| compound | symmetry | system | theory | remark | result |
|---|---|---|---|---|---|
| one excess Zn atom in hydrogenated a-Si with 10% H | - | q = 0 e, averaged over the simulation cells | r2SCAN | a learned potential made the glass | N↑ − N↓ in the initial state of migration 0.0 μB; nearest-neighbor distance of Zn in the initial state of migration 2.26 Å; E_strain of the glass (initial state of migration) 1.17 eV |
| the reaction HCOOH* → CHOH* + O* on Ru(0001) precovered with 1.3 dmbd per nm² | - | 1.59 nm² cell, dmbd: 2,3-dimethylbutadiene | harmonic transition-state theory on RPBE//rev-vdW-DF2 | an adsorbed state may be short-lived | 300 °C reverse rate constant per site at unit coverages, log10(k/s⁻¹) 3.3 |
| gas-phase protolysis Rh(MeCp)(chd) + HI → Rh(chd)I + MeCpH | - | MeCpH: 1-methylcyclopentadiene, chd: 1,3-cyclohexadiene | ωB97X-D3(BJ) | - | bond length r(Rh–C) (reactant 1, reacting bond) 2.20 Å; Mayer bond order of the first reactant's reacting rhodium–carbon bond 1.85; atomic charge of Rh in the first reactant from Hirshfeld population analysis 0.33 e; R_H–I (reacting bond in reactant 2) 1.61 Å; Mayer bond order of the reacting H-I bond in the second reactant 0.99 |
| amorphous In-Zn-O with In:Zn = 2:1 | - | Zn atom (bonded to 4 O; to 5 O without the defect; 2.46 Å from the defect) at an O vacancy holding two H (charge 0; as two H on metals; the missing O was bonded to 3 In and 1 Zn; nearest metals In at 2.0 Å, In at 2.1 Å, In at 2.4 Å, Zn at 2.7 Å and In at 3.3 Å) | r2SCAN | such values missed their lab check; a learned potential made the glass | C_Q(⁶⁷Zn) 30.3 MHz; asymmetry parameter η of the electric field gradient tensor 0.74 |
| yttrium (Y) | P63/mmc, No. 194 | (0001)-oriented surface, topmost Y site, optimized 1×1 slab, 17.1 Å thick, cut between layers with spacing d = 2.85 Å | r2SCAN | a lower, probably false magnetic state was set aside | outward displacement from the ideal bulk position -0.04 Å; lateral displacement relative to the bulk-terminated position 0.00 Å; shortest Y-Y interatomic distance 3.512 Å |
| ditungsten nitride (W2N) | I41/amd, No. 141 | suspended (001)-oriented film, 0.39 nm in thickness,, thickness 6 atomic layers, W-terminated on both sides and cleaved 0.14 Å above the next N plane, T = 300 K, transport along the more conducting of the in-plane <100> axes | PBEsol on rescaled r2SCAN geometries | not checked against measurements | G_ball/W 4.60 G₀/nm; area-normalized ballistic conductance 0.911 ×10¹⁵ S/m²; ratio of ballistic conductance per cross-sectional area to that of the bulk 0.994; bulk-normalized conductivity (CRTA, same τ as bulk) 1.24 |
| Al3Li | Pm-3m, No. 221 | pair made of interstitial O and a vacant Li site (O_{i}–Va_{Li}) | PBEsol | not checked against measurements; probably only metastable against splitting into two defects | defect formation energy relative to the lowest-energy O site at the Al-rich limit where a native defect becomes spontaneous 0.74 eV; defect formation energy relative to the lowest-energy O site at the Li-rich limit where a native defect becomes spontaneous 1.08 eV; ΔE_f relative to the most stable O site (midpoint chemical potentials) 0.91 eV |
| HZO (HfZrO4) | Pc, No. 7 | pair made of a F-on-O substitution and an Y-on-Zr substitution (F_{O}–Y_{Zr}), polar orthorhombic polymorph, (001) planes occupied alternately by hafnium and zirconium, net charge +1, electron spin 1/2, at the oxygen position averaging 2.11 Å from 1 Hf and 2 Zr, symmetry close to C1 | r2SCAN on HSE06 geometries | a lower, rearranged state exists | integrated spin density summed over all F sites 0.00 electrons; integrated spin density summed over all Hf sites -0.03 electrons; integrated spin density summed over all O sites 1.04 electrons; integrated spin density summed over all Y sites 0.00 electrons; integrated spin density summed over all Zr sites -0.01 electrons |